Computed values

a parallel bilayer of WS2 on MoS2 in AbA CaC stacking, sites lettered from the bottom, anions in capitals, strained to a common lattice, in an applied vertical field D/ε0, positive upward, atoms held fixed, steps are vacuum above minus below, without the applied field's own drop | LDA (remark: not checked against measurements) | electrostatic potential step at D/ε_0 = 2 V/nm 2193.7 mV
double-layer MoSSe with AbA BcB stacking order and S-terminated outer surfaces (planes S, Mo, Se, Se, Mo, S), sites lettered from the bottom, anions in capitals, in an applied vertical field D/ε0, positive upward, atoms held fixed, steps are vacuum above minus below, without the applied field's own drop | r2SCAN+rVV10 (remark: not checked against measurements) | electrostatic potential step at D/ε_0 = 2 V/nm 2096.7 mV
a parallel bilayer of MoSi2N4 in AbBcBbA BcCaCcB stacking, sites lettered from the bottom, anions in capitals, in an applied vertical field D/ε0, positive upward, atoms held fixed, steps are vacuum above minus below, without the applied field's own drop | LDA (remark: not checked against measurements) | electrostatic potential step at D/ε_0 = 2 V/nm 3236.3 mV
4-layer WSe2 with AbA BcB AbA BcB stacking, sites lettered from the bottom, anions in capitals, in an applied vertical field D/ε0, positive upward, atoms held fixed, steps are vacuum above minus below, without the applied field's own drop | LDA (remark: not checked against measurements) | electrostatic potential step at D/ε_0 = 2 V/nm 4433.2 mV